Calculated properties

With DFT (r2SCAN), we obtain for intermetallic La2Ru in R-3m, no. 166 (non-spin-polarized) a density of 6.73 g/cm³, a cohesive energy of 4.98 eV/atom and a states at Fermi level of 0.489 per eV per atom.
With DFT (r2SCAN), we obtain for intermetallic Li3Ag2 in P4/mmm, no. 123 a density of 4.78 g/cm³, an energy above competing phases of 25 meV/atom, a cohesive energy of 2.23 eV/atom and a states at Fermi level of 0.31 per eV per atom.